Calculations on a capacitor at V = 0 (film: wurtzite Al₀.₆₇Sc₀.₃₃N (0001), both electrodes: IrAl (001) with Ir termination) (8 cation planes thick, ordered alloy with zigzag chains of the rarer cation, CsCl-type IrAl strained to fit the film, abrupt single-domain model, polarized from bottom to top, with one N moved from the film's outermost layer into the electrode at the bottom interface, one per 83 Å², neutral cell) with r²SCAN+rVV10 (remark: not checked against measurements; the electrode is strained by up to 5.7%) yield a film-to-electrode N transfer energy ΔE of 3.44 eV, a number of electrons donated by the defect to the bottom electrode's own atoms (Bader analysis) of -0.24, an electron donation from the defect to the top electrode (TE) atoms by Bader partitioning of -0.09, a QTAIM charge of the moved N of -1.98 e and a depth of the moved N beyond the electrode's interfacial metal plane of 1.36 angstrom.